Within r²SCAN, KGaOS in Pmc21 is found to have a ΔE_f of -1.59 eV per atom.
Within r²SCAN, Co2Rh in C2/m is found to have a ΔE_f of -0.01 eV per atom.
Within r²SCAN, AgTi2(AsO4)3 in R-3c is found to have a ΔE_f of -1.90 eV per atom.
MgV6O15 in Cm was studied in r²SCAN+U, where its ΔE_f equals -2.40 eV per atom.
Na2CdPuS4 in P2/m was studied in r²SCAN, where its ΔE_f equals -1.44 eV per atom.
Within r²SCAN, Ra2LaAmO6 in I4/m is found to have a ΔE_f of -3.07 eV per atom.
K2Al(CO3)(PO4) in P21/m was studied in r²SCAN, where its ΔE_f equals -2.37 eV per atom.
Ba2AuGa3 in Fmmm was studied in r²SCAN, where its ΔE_f equals -0.61 eV per atom.
Within r²SCAN, Ge5Si11 in P1 is found to have a ΔE_f of 0.01 eV per atom.
C20H20O6 in P-1 was studied in r²SCAN+rVV10, where its ΔE_f equals -0.27 eV per atom.
Within r²SCAN, Ni5PtAl6 in Cmmm is found to have a ΔE_f of -0.73 eV per atom.
Within r²SCAN+rVV10, BaSrPtGe in R3m is found to have a ΔE_f of -0.75 eV per atom.
LaMg4 in Immm was studied in r²SCAN, where its ΔE_f equals -0.06 eV per atom.
Within r²SCAN+rVV10, LiAgCeCl6 in P-31c is found to have a ΔE_f of -1.89 eV per atom.
Within r²SCAN, Y2RhCu3 in Fmmm is found to have a ΔE_f of -0.37 eV per atom.
MnNi12In3 in P4/mmm was studied in r²SCAN, where its ΔE_f equals -0.07 eV per atom.
Within r²SCAN, Ba2PdCrO6 in P-3m1 is found to have a ΔE_f of -2.12 eV per atom.
Within r²SCAN+rVV10, KAgSn2Br6 in P1 is found to have a ΔE_f of -0.95 eV per atom.
Within r²SCAN, BaIn6Ga2 in P4/mmm is found to have a ΔE_f of -0.21 eV per atom.
Hf2TiNiPd3As4 in Pm was studied in r²SCAN, where its ΔE_f equals -0.80 eV per atom.
WMo2 in Cmcm was studied in r²SCAN, where its ΔE_f equals 0.00 eV per atom.
Y6PtTe5 in C2/m was studied in r²SCAN+rVV10, where its ΔE_f equals -1.58 eV per atom.
Y2RuZn16 in R3m was studied in r²SCAN, where its ΔE_f equals -0.27 eV per atom.
Within r²SCAN+U, Ba2CaMnV2F14 in C2/c is found to have a ΔE_f of -3.66 eV per atom.
NaIrCl4 in C2/m was studied in r²SCAN+rVV10, where its ΔE_f equals -1.18 eV per atom.
Within r²SCAN+rVV10, PaI3Cl in C2/m is found to have a ΔE_f of -1.35 eV per atom.
Cs2Hg3I8 in Cm was studied in r²SCAN+rVV10, where its ΔE_f equals -0.80 eV per atom.
Within r²SCAN+rVV10, Rb5H4Cl in Immm is found to have a ΔE_f of -0.67 eV per atom.
Within r²SCAN+U, K2MoCl2F4 in C2/m is found to have a ΔE_f of -2.55 eV per atom.
Ru(HF2)F4 in P-1 was studied in r²SCAN+rVV10, where its ΔE_f equals -1.85 eV per atom.
Within r²SCAN, Ca2MnNi2 in C2/m is found to have a ΔE_f of -0.08 eV per atom.
Within r²SCAN, SrNi2Ge2 in I4/mmm is found to have a ΔE_f of -0.52 eV per atom.